Calculated properties

When a Ga atom (bonded to 4 O; 2.66 Å from the defect) at interstitial H (charge -1; as a hydroxyl; nearest metals Ga at 2.3 Å, Ga at 2.4 Å, Ga at 2.7 Å, Zn at 2.7 Å and Zn at 2.7 Å) in amorphous InGaZnO4 is calculated with LAK on r2SCAN geometries (remark: such values missed their lab check; a learned potential made the glass; the structure isn't a minimum in HSE06; it may ionize in a larger cell; metals trap two of the electrons, and in HSE06 such forms are almost never as stable as charge +1; includes a lasting rearrangement of the glass), the quadrupole interaction constant C_Q of the ⁷¹Ga nucleus is 18.2 MHz.